Simulation summary

Formula, Space group, Case, Theory, Remark, Result
gaseous ZrCl(NH2)3, -, name: triamidochlorozirconium, CCSD(T)//ωB97X-D3(BJ), not checked against measurements; the ion is at best metastable; a dipole-bound anion wouldn't show in this basis, electron affinity E(optimized neutral) − E(optimized anion) -0.06 eV
In at the coincidence interface of Cu(111) with N-terminated TiN(111), -, "one solute atom per 0.66 nm², matched at 4:3 surface cells, rotated by 30°, TiN strained by -2.4% and -2.4%", r2SCAN meta-GGA, "not checked against measurements; an idealized interface, with no sites tried inside the TiN", "free-surface segregation energy, solute on the TiN fracture surface, referenced to a substitutional site in bulk copper (negative if bound) -1.89 eV"
CH3O* → HCHO* + H* on Si-terminated HfSi(210) (b < c < a), -, -, rev-vdW-DF2, not checked against measurements, ΔE of reaction with adsorbates at infinite separation 0.56 eV
Al(CH3)/Rh(211), -, cell cross-section 1.07 nm^2, optB88-vdW//rev-vdW-DF2, not checked against measurements, "adlayer formation energy per adsorbate at 0.9/nm², with bulk Al, gaseous CH4 and gaseous H2 as reference states -2.07 eV; adlayer formation energy per adsorbate at 3.7/nm², with bulk Al, gaseous CH4 and gaseous H2 as reference states -2.04 eV; adlayer formation energy per adsorbate at 5.6/nm², with bulk Al, gaseous CH4 and gaseous H2 as reference states -1.83 eV; adlayer formation energy per adsorbate at 7.5/nm², with bulk Al, gaseous CH4 and gaseous H2 as reference states -1.68 eV; adlayer formation energy per adsorbate at 8.4/nm², with bulk Al, gaseous CH4 and gaseous H2 as reference states -1.64 eV; adlayer formation energy per adsorbate at 9.4/nm², with bulk Al, gaseous CH4 and gaseous H2 as reference states -1.54 eV"
single gas-phase pair of neutral He and Ga atoms, -, lowest-energy electronic state found, scalar-relativistic r2SCAN, -, energy gap between the two lowest electronic configurations found at 0.5 Å 0.28 eV; energy gap between the two lowest electronic configurations found at 0.6 Å 0.19 eV; energy gap between the two lowest electronic configurations found at 0.7 Å 0.67 eV; energy gap between the two lowest electronic configurations found at 2.2 Å 0.80 eV; energy gap between the two lowest electronic configurations found at 2.4 Å 0.54 eV; energy gap between the two lowest electronic configurations found at 2.6 Å 0.36 eV
Al2Pt, "Fm-3m, no. 225", "oxygen interstitial migration, rate-limiting transition state for 3D diffusion, O with 3 Al and 1 Pt neighbors", r2SCAN meta-GGA, "rough, from a coarse k-mesh", Ω_rel 9.0 Å3
"substrate-free ZrO2 film with a thickness of 8 cation layers, cut parallel to the (011) plane of the polar Pca21 crystal", -, "polar axis ∥ c, H2O adsorbed on both sides (4 per side per 38 Å² cell), the positive side losing 1 H⁺ per cell to the negative side", PBEsol on r2SCAN+rVV10 geometries, not checked against measurements, "specific surface energy (mean of both faces, relative to the crystal and free H2O at 0 K) -0.53 J/m^2; ΔE vs. bulk m-phase (P21/c) and free H2O at 0 K -103.5 meV per cation; parent-crystal ΔE vs. bulk monoclinic (P21/c) 52.3 meV per cation"
SiO2 layer on Si0.75Ge0.25(001) strained to match silicon in-plane, -, "Si dangling bond (backed by two Si and one Ge, a centre of the Pb family) near the interface, 0.9 Å into the Si0.75Ge0.25 from interface 1, total charge 0, reaction: Si• + H2 → Si-H + H", LC-ωPBE + transition-state theory with a kT/h prefactor, "one path at one site in one model; the released atom ends up bonded, not free; the same calculation in HSE06 missed its lab check", base-10 logarithm of the zero-point-corrected forward rate in s⁻¹ at 125 °C 2.2; base-10 logarithm of the zero-point-corrected forward rate in s⁻¹ at 400 °C 6.8
"silanol-terminated SiO2 (α-cristobalite, (101) face) with 4.9 single ≡Si–OH sites per nm²", -, "Cl atom (in C3H8ClOSi; bonded to Si) of the adsorbed product of the step O-Si(nPr)Cl2* + H2O → O-Si(nPr)Cl(OH)* + HCl (earlier: Si(nPr)Cl3 binds at O-H and loses Cl as HCl), at a coverage of 0.61/nm²", PBEsol ΔSCF on r2SCAN+rVV10 geometries, not checked against measurements; the product may have lower forms, core-level Cl 2p3/2 binding-energy shift (relative to Cl bonded to Si in gaseous Si(nPr)Cl3) -0.74 eV
SiClI2 adsorbed on the Si/Ti termination of Ti5Si3(0001), -, -, RPBE//rev-vdW-DF2, "the same calculation in rev-vdW-DF2 missed its lab check; the program warned about an electronic state; some starts fell apart, so it may be short-lived", "reaction energy of formation from gaseous HCl, SiH4, HI and H2 -3.76 eV"
cubic GaAs, -, "hydrogen interstitial defect paired with the arsenic vacancy, charge +1, spin 1/2, about Cs symmetry, nucleus: As with 4 Ga at 2.44 to 2.46 Å, 2.46 Å from the atom with the most spin", HSE06 hybrid DFT, this charge is never the stable one; the isotropic part lacks core polarization; in a test radical the isotropic part was over 25% off the all-electron value, Fermi contact hyperfine constant of ⁷⁵As 120 MHz; axial hyperfine interaction parameter b for ⁷⁵As (where A∥ = a + 2b) 22.5 MHz
single gas-phase pair of neutral Rh and Ta atoms, -, "lowest electronic state found, interaction energy divided by the bare nuclear Coulomb repulsion", scalar-relativistic r2SCAN, "not checked against measurements; lacks spin-orbit coupling, which matters here", Coulomb screening function at an internuclear distance of 1.1 Å 0.00304; Coulomb screening function at an internuclear distance of 1.2 Å 0.00197; Coulomb screening function at an internuclear distance of 1.3 Å 0.00123; Coulomb screening function at an internuclear distance of 1.4 Å 0.000721; Coulomb screening function at an internuclear distance of 1.5 Å 0.000375; Coulomb screening function at an internuclear distance of 1.6 Å 0.000143